DFT results

We ran DFT (r2SCAN) on monoclinic Na12Si3N8 (space group #5) and found that its density is 2.46 g/cm³, its energy above competing phases is 101 meV/atom and its cohesive energy is 3.26 eV/atom.